Relaxed structures from a DFT study of these cases:
- the reaction Al* + PEt3(g) → Al(PEt3)* at the added Al atom (originally bonded to 5 F) on α-AlF3(01-12) with one added AlF3 unit
- the reaction Al(PEt3)* + 3 F* → AlF3(PEt3)(g) at the added Al atom (originally bonded to 5 F) on α-AlF3(01-12) with one added AlF3 unit
- the reaction Al* + 3 F* → AlF3(g) at the added Al atom (originally bonded to 5 F) on α-AlF3(01-12) with one added AlF3 unit
- the reaction Al* + 3 F* + PEt3(g) → AlF3(PEt3)(g) at the added Al atom (originally bonded to 5 F) on α-AlF3(01-12) with one added AlF3 unit
- the etch reaction AlF3(s) + PEt3(g) → AlF3(PEt3)(g) of bulk AlF3 (R-3c)
- the added Al atom (originally bonded to 5 F) carrying 1 PEt3 on α-AlF3(01-12) with one added AlF3 unit

They can include metastable forms and reference structures, such as a clean host or a free molecule. Learned potentials proposed many of the starting structures, and made any amorphous part.

A slab (Al49C6F147H15P), relaxed in r2SCAN+rVV10 with the first 56 atoms held:
218
Lattice="13.872 0 0 0.5614 13.8607 0 0 0 32.5" pbc="T T F"
F 6.68 0.451 6
F 13.616 0.451 6.001
F 3.353 3.916 6
F 10.285 3.914 6.001
F 6.958 7.379 6.001
F 13.898 7.383 6
F 3.633 10.847 6
F 10.57 10.849 6.001
F 1.965 0.369 7.363
F 8.901 0.369 7.363
F 3.991 1.794 7.396
F 10.927 1.794 7.397
F 5.574 3.834 7.363
F 12.509 3.834 7.362
F 0.663 5.26 7.395
F 7.6 5.259 7.396
F 2.246 7.3 7.363
F 9.181 7.299 7.362
F 4.272 8.725 7.396
F 11.207 8.725 7.395
F 5.854 10.765 7.363
F 12.791 10.765 7.363
F 0.944 12.19 7.396
F 7.88 12.19 7.396
Al 0.153 0.141 7.579
Al 7.089 0.141 7.579
Al 3.762 3.606 7.579
Al 10.697 3.606 7.58
Al 0.434 7.072 7.579
Al 7.37 7.071 7.579
Al 4.042 10.536 7.579
Al 10.978 10.537 7.579
Al 3.605 0.18 7.966
Al 10.541 0.18 7.967
Al 0.277 3.646 7.966
Al 7.214 3.645 7.967
Al 3.886 7.111 7.966
Al 10.822 7.111 7.965
Al 0.559 10.576 7.966
Al 7.494 10.576 7.966
F 6.93 1.913 8.076
F 13.866 1.913 8.076
F 2.002 3.298 8.083
F 8.938 3.297 8.086
F 3.603 5.378 8.076
F 10.539 5.378 8.075
F 5.611 6.763 8.085
F 12.546 6.763 8.082
F 7.211 8.843 8.075
F 14.147 8.843 8.077
F 2.283 10.227 8.084
F 9.219 10.228 8.083
F 3.883 12.308 8.076
F 10.819 12.308 8.077
F 5.891 13.693 8.084
F 12.827 13.693 8.084
F 4.141 3.339 9.425
F 11.073 3.341 9.423
F 0.811 6.801 9.418
F 7.747 6.806 9.425
F 4.426 10.262 9.418
F 11.353 10.27 9.423
F 8.037 13.735 9.422
F 1.077 13.753 9.457
F 3.294 0.614 9.608
F 10.245 0.603 9.621
F 6.898 4.07 9.615
F 13.838 4.057 9.616
F 3.574 7.53 9.616
F 10.505 7.533 9.615
F 7.181 11 9.615
F 14.114 10.998 9.613
F 5.468 0.604 10.855
F 12.4 0.599 10.942
F 0.669 2.01 10.93
F 7.607 2.019 10.887
F 2.133 4.06 10.875
F 9.06 4.066 10.873
F 4.274 5.477 10.892
F 11.205 5.483 10.885
F 5.736 7.526 10.882
F 12.668 7.53 10.875
F 0.948 8.94 10.86
F 7.882 8.948 10.884
F 2.415 10.985 10.866
F 9.344 10.994 10.88
F 4.573 12.406 10.863
F 11.494 12.413 10.889
Al 7.214 0.279 11.138
Al 3.879 3.736 11.143
Al 10.814 3.743 11.139
Al 0.55 7.207 11.133
Al 7.488 7.209 11.141
Al 4.162 10.669 11.13
Al 11.099 10.673 11.138
Al 0.283 0.269 11.217
Al 3.755 0.276 11.326
Al 0.699 10.666 11.344
Al 10.684 0.282 11.363
Al 0.414 3.744 11.351
Al 7.35 3.748 11.35
Al 4.021 7.207 11.352
Al 10.957 7.212 11.352
Al 7.631 10.678 11.351
F 3.506 2.035 11.619
F 10.421 2.047 11.618
F 5.599 3.42 11.612
F 12.527 3.428 11.612
F 7.101 5.511 11.617
F 14.032 5.513 11.598
F 2.268 6.887 11.611
F 9.203 6.889 11.615
F 3.777 8.971 11.613
F 10.706 8.974 11.615
F 12.813 10.341 11.606
F 5.879 10.351 11.611
F 7.381 12.442 11.614
F 14.324 12.416 11.621
F 2.582 13.791 11.607
F 9.486 13.818 11.612
F 6.906 0.744 12.884
F 3.582 4.183 12.889
F 10.483 4.207 12.873
F 7.184 7.677 12.881
F 14.111 7.678 12.866
F 3.858 11.139 12.865
F 10.783 11.138 12.873
F 4.225 0.008 13.032
F 13.896 0.679 12.961
F 11.029 0.014 13.09
F 0.822 3.518 13.056
F 7.731 3.479 13.074
F 4.412 6.929 13.071
F 11.339 6.939 13.075
F 1.1 10.349 13.05
F 8.007 10.407 13.075
F 2.197 0.689 14.249
F 1.248 12.488 14.319
F 5.714 4.106 14.43
F 12.643 4.132 14.352
F 0.943 5.63 14.397
F 7.863 5.614 14.419
F 2.4 7.58 14.409
F 9.332 7.562 14.443
F 4.549 9.068 14.382
F 11.477 9.071 14.418
F 12.944 11.021 14.376
F 8.122 12.544 14.406
Al 7.302 0.419 14.536
F 9.047 0.621 14.491
F 4.273 2.149 14.522
F 11.188 2.152 14.464
Al 10.913 3.89 14.516
Al 0.654 7.36 14.515
Al 7.587 7.352 14.53
Al 4.255 10.798 14.513
Al 11.205 10.809 14.515
F 5.998 11.024 14.455
Al 3.967 3.897 14.55
Al 0.461 0.376 14.696
Al 3.874 0.381 14.813
Al 10.842 0.385 14.929
Al 0.533 3.882 14.885
Al 7.482 3.87 14.913
Al 4.158 7.337 14.907
Al 11.102 7.328 14.921
Al 0.841 10.806 14.876
Al 7.773 10.795 14.918
F 5.659 0.112 15.129
F 12.61 0.075 15.08
F 0.226 2.121 15.052
F 7.17 2.068 15.131
F 2.337 3.586 15.099
F 9.281 3.57 15.098
F 3.852 5.544 15.142
F 10.788 5.529 15.146
F 5.96 7.031 15.102
F 12.9 7.028 15.092
F 0.527 8.999 15.126
F 7.464 8.997 15.142
F 2.643 10.474 15.109
F 9.571 10.489 15.082
F 4.12 12.465 15.073
F 11.08 12.44 15.151
F 1.02 0.121 16.372
F 0.179 4.342 16.449
F 3.481 0.679 16.467
F 10.566 0.77 16.533
F 7.198 4.276 16.501
F 10.829 7.749 16.508
F 3.871 7.773 16.485
F 0.514 11.214 16.459
F 7.517 11.23 16.502
H 12.501 1.921 17.435
Al 2.03 0.75 17.753
F 2.246 2.409 17.779
H 13.164 13.019 17.891
H 13.384 3.072 18.409
C 12.755 2.181 18.468
F 3.342 13.438 18.662
H 10.926 3.264 18.845
H 1.211 11.803 19.041
C 13.388 13.162 18.951
P 13.828 0.824 19.051
H 10.824 1.56 19.256
C 11.483 2.428 19.271
H 13.521 11.038 19.312
C 14.108 11.936 19.509
H 12.436 13.331 19.462
H 11.703 2.68 20.31
H 1.886 2.53 20.541
H 14.254 12.014 20.587
C 0.253 1.121 20.828
H 0.321 3.298 20.771
C 0.943 2.459 21.085
H 0.878 0.295 21.176
H 13.172 1.054 21.361
H 1.155 2.579 22.148

A slab (Al49C6F147H15P), relaxed in r2SCAN+rVV10 with the first 56 atoms held:
218
Lattice="13.872 0 0 0.5614 13.8607 0 0 0 32.5" pbc="T T F"
F 6.68 0.451 6
F 13.616 0.451 6.001
F 3.353 3.916 6
F 10.285 3.914 6.001
F 6.958 7.379 6.001
F 13.898 7.383 6
F 3.633 10.847 6
F 10.57 10.849 6.001
F 1.965 0.369 7.363
F 8.901 0.369 7.363
F 3.991 1.794 7.396
F 10.927 1.794 7.397
F 5.574 3.834 7.363
F 12.509 3.834 7.362
F 0.663 5.26 7.395
F 7.6 5.259 7.396
F 2.246 7.3 7.363
F 9.181 7.299 7.362
F 4.272 8.725 7.396
F 11.207 8.725 7.395
F 5.854 10.765 7.363
F 12.791 10.765 7.363
F 0.944 12.19 7.396
F 7.88 12.19 7.396
Al 0.153 0.141 7.579
Al 7.089 0.141 7.579
Al 3.762 3.606 7.579
Al 10.697 3.606 7.58
Al 0.434 7.072 7.579
Al 7.37 7.071 7.579
Al 4.042 10.536 7.579
Al 10.978 10.537 7.579
Al 3.605 0.18 7.966
Al 10.541 0.18 7.967
Al 0.277 3.646 7.966
Al 7.214 3.645 7.967
Al 3.886 7.111 7.966
Al 10.822 7.111 7.965
Al 0.559 10.576 7.966
Al 7.494 10.576 7.966
F 6.93 1.913 8.076
F 13.866 1.913 8.076
F 2.002 3.298 8.083
F 8.938 3.297 8.086
F 3.603 5.378 8.076
F 10.539 5.378 8.075
F 5.611 6.763 8.085
F 12.546 6.763 8.082
F 7.211 8.843 8.075
F 14.147 8.843 8.077
F 2.283 10.227 8.084
F 9.219 10.228 8.083
F 3.883 12.308 8.076
F 10.819 12.308 8.077
F 5.891 13.693 8.084
F 12.827 13.693 8.084
F 11.077 3.339 9.418
F 0.812 6.809 9.423
F 7.75 6.805 9.423
F 4.42 10.263 9.421
F 11.358 10.27 9.424
F 1.089 13.734 9.425
F 8.032 13.727 9.42
F 4.122 3.357 9.456
F 3.286 0.604 9.609
F 10.235 0.602 9.618
F 6.903 4.07 9.614
F 13.85 4.076 9.613
F 3.576 7.52 9.621
F 10.509 7.537 9.614
F 7.181 10.999 9.615
F 14.118 11.002 9.616
F 5.459 0.583 10.876
F 12.397 0.602 10.895
F 0.666 2.015 10.878
F 7.616 2.007 10.867
F 2.136 4.065 10.931
F 9.067 4.064 10.86
F 4.277 5.477 10.936
F 11.211 5.486 10.88
F 5.738 7.525 10.88
F 12.672 7.536 10.877
F 7.884 8.945 10.882
F 0.949 8.952 10.879
F 2.411 10.995 10.884
F 9.348 10.993 10.877
F 4.555 12.4 10.859
F 11.497 12.412 10.886
Al 0.276 0.278 11.145
Al 7.214 0.275 11.133
Al 10.813 3.744 11.134
Al 0.553 7.211 11.139
Al 7.488 7.202 11.139
Al 4.163 10.667 11.137
Al 11.1 10.673 11.14
Al 3.887 3.734 11.215
Al 3.741 0.268 11.327
Al 0.414 3.749 11.346
Al 7.358 3.738 11.347
Al 7.635 10.674 11.348
Al 10.683 0.282 11.355
Al 4.024 7.206 11.361
Al 10.961 7.212 11.351
Al 0.696 10.679 11.352
F 3.494 2.015 11.619
F 10.427 2.043 11.615
F 5.619 3.394 11.607
F 12.527 3.423 11.592
F 7.109 5.504 11.616
F 14.029 5.517 11.608
F 2.267 6.896 11.622
F 9.208 6.89 11.614
F 3.774 8.975 11.612
F 10.71 8.976 11.616
F 5.881 10.352 11.613
F 12.815 10.352 11.616
F 7.388 12.437 11.615
F 14.316 12.44 11.616
F 2.553 13.803 11.604
F 9.492 13.811 11.613
F 6.907 0.743 12.868
F 13.876 0.732 12.894
F 10.495 4.21 12.867
F 7.183 7.675 12.874
F 14.117 7.694 12.872
F 3.859 11.132 12.884
F 10.789 11.137 12.879
F 3.639 4.15 12.96
F 4.667 13.774 13.042
F 11.082 0.009 13.074
F 0.762 3.464 13.052
F 7.783 3.454 13.055
F 11.351 6.944 13.073
F 4.418 6.984 13.083
F 1.087 10.413 13.075
F 8.029 10.406 13.069
F 4.244 2.052 14.25
F 9.07 0.645 14.395
F 11.207 2.147 14.418
F 5.772 4.082 14.354
F 12.643 4.12 14.372
F 0.928 5.625 14.368
F 7.892 5.611 14.39
F 9.34 7.574 14.429
F 11.484 9.078 14.422
F 6.011 11.044 14.4
F 12.941 11.037 14.426
F 1.214 12.548 14.425
F 8.182 12.54 14.418
Al 7.335 0.419 14.511
Al 10.911 3.886 14.514
Al 7.598 7.343 14.518
Al 0.655 7.353 14.516
F 2.399 7.583 14.466
F 4.551 9.082 14.477
Al 4.271 10.817 14.533
Al 11.198 10.815 14.527
Al 0.369 0.429 14.561
F 2.128 0.618 14.556
Al 4.034 3.806 14.698
Al 3.923 0.382 14.825
Al 10.822 0.404 14.914
Al 0.534 3.874 14.879
Al 7.486 3.864 14.892
Al 4.17 7.308 14.923
Al 11.102 7.328 14.916
Al 0.833 10.802 14.913
Al 7.775 10.794 14.905
F 2.289 3.546 15.012
F 5.701 0.065 15.052
F 12.613 0.084 15.116
F 0.196 2.08 15.11
F 7.19 2.052 15.139
F 9.29 3.555 15.095
F 3.855 5.544 15.102
F 10.786 5.53 15.132
F 5.98 7.017 15.111
F 12.903 7.032 15.102
F 0.525 9.002 15.128
F 7.464 8.994 15.119
F 2.64 10.512 15.104
F 9.573 10.486 15.107
F 11.068 12.461 15.131
F 4.16 12.471 15.17
F 4.35 3.322 16.39
F 0.192 4.353 16.44
F 10.511 0.815 16.494
F 3.8 0.868 16.477
F 7.223 4.308 16.478
F 3.912 7.701 16.531
F 10.818 7.741 16.503
F 0.552 11.206 16.503
F 7.461 11.205 16.486
F 1.907 2.104 17.533
Al 3.557 2.332 17.709
H 2.649 6.138 17.704
H 5.388 5.27 17.925
H 1.369 5.042 18.193
C 2.222 5.612 18.565
F 4.586 1.59 18.788
P 3.488 4.381 19.045
C 5.129 5.184 18.984
H 1.033 7.29 19.215
H 4.7 7.301 19.17
H 5.824 4.442 19.39
C 1.78 6.612 19.632
C 5.283 6.533 19.678
H 6.329 6.844 19.652
H 2.605 7.218 20.002
H 1.908 2.234 20.408
H 1.32 6.111 20.485
H 1.018 3.737 20.603
H 4.977 6.497 20.724
C 3.182 3.953 20.792
C 1.88 3.172 20.963
H 4.035 3.347 21.105
H 3.182 4.863 21.397
H 1.71 2.938 22.014

A slab (Al49C6F147H15P), relaxed in r2SCAN+rVV10 with the first 56 atoms held:
218
Lattice="13.872 0 0 0.5614 13.8607 0 0 0 32.5" pbc="T T F"
F 6.68 0.451 6
F 13.616 0.451 6.001
F 3.353 3.916 6
F 10.285 3.914 6.001
F 6.958 7.379 6.001
F 13.898 7.383 6
F 3.633 10.847 6
F 10.57 10.849 6.001
F 1.965 0.369 7.363
F 8.901 0.369 7.363
F 3.991 1.794 7.396
F 10.927 1.794 7.397
F 5.574 3.834 7.363
F 12.509 3.834 7.362
F 0.663 5.26 7.395
F 7.6 5.259 7.396
F 2.246 7.3 7.363
F 9.181 7.299 7.362
F 4.272 8.725 7.396
F 11.207 8.725 7.395
F 5.854 10.765 7.363
F 12.791 10.765 7.363
F 0.944 12.19 7.396
F 7.88 12.19 7.396
Al 0.153 0.141 7.579
Al 7.089 0.141 7.579
Al 3.762 3.606 7.579
Al 10.697 3.606 7.58
Al 0.434 7.072 7.579
Al 7.37 7.071 7.579
Al 4.042 10.536 7.579
Al 10.978 10.537 7.579
Al 3.605 0.18 7.966
Al 10.541 0.18 7.967
Al 0.277 3.646 7.966
Al 7.214 3.645 7.967
Al 3.886 7.111 7.966
Al 10.822 7.111 7.965
Al 0.559 10.576 7.966
Al 7.494 10.576 7.966
F 6.93 1.913 8.076
F 13.866 1.913 8.076
F 2.002 3.298 8.083
F 8.938 3.297 8.086
F 3.603 5.378 8.076
F 10.539 5.378 8.075
F 5.611 6.763 8.085
F 12.546 6.763 8.082
F 7.211 8.843 8.075
F 14.147 8.843 8.077
F 2.283 10.227 8.084
F 9.219 10.228 8.083
F 3.883 12.308 8.076
F 10.819 12.308 8.077
F 5.891 13.693 8.084
F 12.827 13.693 8.084
F 4.101 3.347 9.448
F 11.039 3.349 9.421
F 0.806 6.808 9.414
F 7.748 6.807 9.426
F 4.419 10.26 9.42
F 11.347 10.267 9.423
F 8.038 13.736 9.422
F 1.075 13.763 9.463
F 3.299 0.617 9.608
F 10.244 0.608 9.619
F 13.906 4.049 9.617
F 6.962 4.07 9.624
F 3.561 7.543 9.608
F 10.504 7.531 9.615
F 7.176 10.994 9.618
F 14.115 10.972 9.62
F 4.569 12.395 10.841
F 5.477 0.6 10.853
F 12.402 0.594 10.943
F 7.659 2.011 10.905
F 4.275 5.479 10.854
F 11.209 5.483 10.899
F 5.732 7.529 10.861
F 12.661 7.546 10.892
F 0.932 8.918 10.902
F 7.873 8.947 10.902
F 2.402 10.969 10.886
F 9.333 10.993 10.886
F 11.489 12.407 10.878
F 0.7 2.008 11.005
F 9.09 4.095 10.98
Al 7.219 0.279 11.141
F 2.137 4.048 11.086
Al 0.541 7.191 11.135
Al 7.476 7.202 11.142
Al 4.153 10.667 11.135
Al 11.088 10.673 11.138
Al 0.286 0.252 11.229
Al 3.921 3.732 11.193
Al 10.826 3.733 11.153
Al 3.762 0.264 11.322
Al 4.016 7.203 11.333
Al 10.947 7.215 11.349
Al 10.681 0.279 11.353
Al 0.389 3.739 11.361
Al 7.375 3.739 11.378
Al 0.687 10.647 11.361
Al 7.619 10.679 11.357
F 12.521 3.354 11.482
F 13.988 5.507 11.54
F 3.524 2.018 11.641
F 10.406 2.042 11.628
F 5.652 3.356 11.551
F 7.088 5.504 11.626
F 2.261 6.867 11.597
F 9.193 6.886 11.614
F 3.767 8.971 11.607
F 10.687 8.977 11.613
F 12.797 10.335 11.613
F 5.868 10.353 11.622
F 7.376 12.443 11.618
F 14.316 12.394 11.617
F 2.588 13.768 11.594
F 9.486 13.799 11.61
F 6.898 0.741 12.896
F 3.873 4.233 12.905
F 10.74 4.189 12.943
F 14.102 7.525 12.917
F 7.161 7.661 12.883
F 10.77 11.136 12.878
F 3.844 11.158 12.88
F 0.024 0.624 12.967
F 4.425 6.974 13.043
F 4.801 13.773 13.012
F 7.748 3.484 13.113
F 0.383 3.69 13.141
F 11.322 6.959 13.073
F 1.065 10.27 13.065
F 7.986 10.421 13.09
F 11.58 13.844 13.069
F 2.204 0.643 14.199
F 1.23 12.394 14.239
F 4.372 2.083 14.28
F 2.351 7.511 14.339
F 11.275 2.134 14.382
F 9.299 7.594 14.417
F 4.511 9.089 14.401
F 11.439 9.075 14.44
F 12.919 10.991 14.41
Al 7.296 0.43 14.548
F 9.048 0.621 14.457
F 2.308 3.439 14.481
F 7.888 5.62 14.476
Al 7.556 7.347 14.534
Al 4.232 10.833 14.531
Al 11.176 10.816 14.525
F 5.973 11.047 14.471
F 8.1 12.552 14.457
Al 4.053 3.842 14.644
Al 10.987 3.851 14.625
F 5.798 4.118 14.565
Al 0.631 7.308 14.584
Al 0.464 0.255 14.709
Al 3.873 0.419 14.753
Al 10.847 0.38 14.888
F 0.885 5.555 14.926
Al 4.122 7.324 14.867
Al 11.047 7.338 14.904
Al 0.821 10.768 14.89
Al 7.745 10.792 14.933
F 0.204 2.027 15.012
Al 0.634 3.725 14.951
Al 7.535 3.865 14.978
F 3.783 5.562 15.032
F 13.142 13.854 15.031
F 9.344 3.514 15.105
F 10.764 5.536 15.096
F 5.927 7.028 15.104
F 12.845 7.029 15.102
F 7.427 8.995 15.144
F 2.634 10.49 15.14
F 9.542 10.492 15.1
F 5.641 0.13 15.171
F 7.202 2.057 15.186
F 12.694 4.049 15.175
F 0.533 8.951 15.17
F 11.041 12.444 15.159
F 4.126 12.516 15.156
F 0.983 0.003 16.295
F 3.413 1.046 16.398
F 3.852 3.454 16.366
F 3.775 7.751 16.443
F 10.581 0.855 16.474
F 10.767 7.708 16.506
F 0.503 11.157 16.48
F 7.473 11.195 16.527
F 7.388 4.258 16.587
F 1.309 3.528 16.658
H 12.979 1.007 17.356
Al 2.702 2.432 17.366
H 3.638 13.01 18
H 12.986 2.6 18.094
C 13.131 1.535 18.296
H 1.204 12.838 18.343
P 1.016 1.303 18.741
F 3.566 2.788 18.741
H 11.125 1.15 18.953
C 3.256 12.927 19.017
C 1.8 13.38 19.078
C 12.137 1.042 19.343
H 3.335 11.882 19.319
H 12.851 13.846 19.566
H 1.57 4.118 19.718
H 3.902 13.514 19.673
H 13.739 3.792 20.08
H 1.377 13.192 20.069
H 12.208 1.604 20.275
C 1.188 2.086 20.387
C 0.893 3.582 20.385
H 2.216 1.903 20.708
H 0.526 1.557 21.078
H 1.03 3.997 21.385

A slab (Al49C6F147H15P), relaxed in r2SCAN+rVV10 with the first 56 atoms held:
218
Lattice="13.872 0 0 0.5614 13.8607 0 0 0 32.5" pbc="T T F"
F 6.68 0.451 6
F 13.616 0.451 6.001
F 3.353 3.916 6
F 10.285 3.914 6.001
F 6.958 7.379 6.001
F 13.898 7.383 6
F 3.633 10.847 6
F 10.57 10.849 6.001
F 1.965 0.369 7.363
F 8.901 0.369 7.363
F 3.991 1.794 7.396
F 10.927 1.794 7.397
F 5.574 3.834 7.363
F 12.509 3.834 7.362
F 0.663 5.26 7.395
F 7.6 5.259 7.396
F 2.246 7.3 7.363
F 9.181 7.299 7.362
F 4.272 8.725 7.396
F 11.207 8.725 7.395
F 5.854 10.765 7.363
F 12.791 10.765 7.363
F 0.944 12.19 7.396
F 7.88 12.19 7.396
Al 0.153 0.141 7.579
Al 7.089 0.141 7.579
Al 3.762 3.606 7.579
Al 10.697 3.606 7.58
Al 0.434 7.072 7.579
Al 7.37 7.071 7.579
Al 4.042 10.536 7.579
Al 10.978 10.537 7.579
Al 3.605 0.18 7.966
Al 10.541 0.18 7.967
Al 0.277 3.646 7.966
Al 7.214 3.645 7.967
Al 3.886 7.111 7.966
Al 10.822 7.111 7.965
Al 0.559 10.576 7.966
Al 7.494 10.576 7.966
F 6.93 1.913 8.076
F 13.866 1.913 8.076
F 2.002 3.298 8.083
F 8.938 3.297 8.086
F 3.603 5.378 8.076
F 10.539 5.378 8.075
F 5.611 6.763 8.085
F 12.546 6.763 8.082
F 7.211 8.843 8.075
F 14.147 8.843 8.077
F 2.283 10.227 8.084
F 9.219 10.228 8.083
F 3.883 12.308 8.076
F 10.819 12.308 8.077
F 5.891 13.693 8.084
F 12.827 13.693 8.084
F 11.078 3.339 9.418
F 0.811 6.808 9.424
F 7.751 6.805 9.422
F 4.421 10.263 9.42
F 11.357 10.27 9.425
F 1.091 13.733 9.423
F 8.033 13.728 9.42
F 4.121 3.358 9.46
F 3.285 0.609 9.608
F 10.233 0.602 9.617
F 6.903 4.069 9.615
F 13.853 4.075 9.615
F 3.575 7.522 9.619
F 10.511 7.537 9.615
F 7.182 11 9.615
F 14.117 11 9.616
F 5.46 0.587 10.874
F 12.397 0.599 10.889
F 0.667 2.014 10.877
F 7.616 2.008 10.871
F 2.137 4.066 10.939
F 9.067 4.063 10.861
F 4.277 5.476 10.934
F 11.212 5.485 10.879
F 5.739 7.525 10.875
F 12.674 7.535 10.88
F 0.948 8.95 10.883
F 7.884 8.947 10.881
F 2.41 10.993 10.88
F 9.348 10.994 10.88
F 4.556 12.403 10.851
F 11.497 12.411 10.885
Al 0.277 0.277 11.141
Al 7.215 0.275 11.134
Al 10.814 3.743 11.133
Al 0.553 7.208 11.142
Al 7.489 7.203 11.137
Al 4.163 10.669 11.135
Al 11.1 10.672 11.141
Al 3.888 3.737 11.224
Al 3.743 0.271 11.323
Al 0.415 3.748 11.349
Al 7.357 3.739 11.349
Al 7.634 10.674 11.349
Al 10.683 0.281 11.353
Al 4.025 7.207 11.356
Al 10.962 7.211 11.351
Al 0.697 10.676 11.352
F 3.495 2.017 11.624
F 10.429 2.043 11.614
F 5.62 3.396 11.613
F 12.528 3.421 11.593
F 7.11 5.504 11.615
F 14.03 5.514 11.613
F 2.268 6.896 11.62
F 9.209 6.889 11.612
F 3.776 8.976 11.61
F 10.711 8.975 11.617
F 5.88 10.355 11.613
F 12.816 10.352 11.617
F 7.387 12.438 11.616
F 14.318 12.438 11.615
F 2.554 13.804 11.603
F 9.492 13.81 11.613
F 6.91 0.739 12.872
F 13.868 0.731 12.887
F 10.494 4.21 12.865
F 7.185 7.677 12.87
F 14.119 7.685 12.879
F 3.857 11.148 12.875
F 10.794 11.137 12.88
F 3.644 4.153 12.974
F 4.681 13.784 13.036
F 11.079 0.007 13.071
F 0.769 3.461 13.056
F 7.777 3.454 13.058
F 11.354 6.942 13.073
F 4.419 6.969 13.073
F 1.087 10.408 13.075
F 8.029 10.41 13.071
F 4.248 2.065 14.272
F 9.071 0.643 14.405
F 11.211 2.145 14.411
F 5.77 4.086 14.379
F 12.645 4.116 14.356
F 0.926 5.619 14.396
F 7.897 5.609 14.389
F 9.343 7.572 14.42
F 4.557 9.086 14.406
F 11.485 9.077 14.422
F 6.014 11.048 14.408
F 12.945 11.033 14.437
F 1.223 12.541 14.415
F 8.18 12.54 14.433
Al 0.371 0.418 14.547
Al 7.334 0.419 14.517
F 2.129 0.617 14.523
Al 10.915 3.884 14.511
Al 0.658 7.349 14.525
Al 7.601 7.34 14.513
F 2.4 7.58 14.454
Al 4.274 10.817 14.52
Al 11.201 10.814 14.529
Al 4.031 3.819 14.723
Al 3.921 0.384 14.811
Al 10.827 0.403 14.912
Al 0.53 3.862 14.882
Al 7.49 3.865 14.895
Al 4.176 7.322 14.901
Al 11.103 7.326 14.915
Al 0.841 10.797 14.915
Al 7.776 10.789 14.911
F 2.287 3.549 15.029
F 5.697 0.07 15.058
F 12.617 0.072 15.105
F 0.205 2.064 15.11
F 7.192 2.051 15.144
F 9.295 3.55 15.091
F 10.792 5.527 15.132
F 3.854 5.56 15.119
F 5.983 7.016 15.095
F 12.902 7.034 15.107
F 0.532 8.999 15.137
F 7.468 8.99 15.117
F 2.649 10.504 15.101
F 9.575 10.486 15.107
F 11.069 12.461 15.132
F 4.156 12.473 15.155
F 4.336 3.351 16.435
F 14.032 4.303 16.447
F 10.533 0.825 16.493
F 3.765 0.868 16.459
F 7.243 4.305 16.484
F 10.807 7.742 16.5
F 3.947 7.79 16.49
F 0.569 11.216 16.502
F 7.463 11.187 16.494
H 1.818 5.492 17.414
F 1.974 2.139 17.642
Al 3.638 2.292 17.737
H 1.984 7.186 17.925
H 4.165 6.092 18.185
C 2.011 6.149 18.263
F 4.727 1.469 18.696
H 6.471 3.624 18.81
C 3.368 5.859 18.894
H 1.191 5.997 18.966
H 6.326 5.348 19.126
P 3.577 4.114 19.392
C 6.347 4.365 19.598
H 3.538 6.488 19.774
H 1.295 3.702 19.904
H 7.229 4.325 20.238
C 5.087 4.1 20.418
C 2.192 3.743 20.528
H 2.358 2.719 20.876
H 5.134 3.108 20.875
H 4.977 4.835 21.22
H 1.834 5.721 21.365
C 2.015 4.699 21.702
H 1.16 4.398 22.309
H 2.891 4.709 22.351
